With rev-vdW-DF2, we obtain for an ordered monolayer of the alkyne C8H6 (R-C≡CH → RCC* + ½ H2, R = phenyl) on clean Pt(111) (5 molecules per nm², 2 per cell) (remark: this kind of calculation missed its lab check; such changes were mostly too negative; includes a rearrangement of the surface) a work function shift ΔΦ on coating of -2.53 eV.
With r2SCAN-D4//ωB97X-D3(BJ), we obtain for the gas-phase dissociative ionization e⁻ + MgCp(CF3) → Mg(CF3) + Cp⁺ + 2 e⁻ (remark: not checked against measurements) a thermochemical onset at 0 K of 11.68 eV.
With TASK, we obtain for interstitial H near the interface of amorphous Y2O3 on amorphous SiO2 (2.0 Å into the amorphous SiO2 from interface 1, bonded to 1 O at charge +1, bonded to 1 Si at charge -1) (remark: one site in one model; includes a wider rearrangement of the stack; not converged with the cell's size; the same calculation in HSE06 missed its lab check) an E(+1/-1) − EV, with EV of amorphous Y2O3 of 2.41 eV.
With PBEsol on r2SCAN geometries, we obtain for Li migration by the vacancy mechanism in Au (Fm-3m) (on Au's site, paired with a vacancy of Au) (remark: the same calculation in r2SCAN missed its lab check on differences between solutes) an activation energy for diffusion including vacancy formation, thermal equilibrium vacancies of 1.39 eV and an activation energy for diffusion with a frozen-in vacancy concentration of 0.73 eV.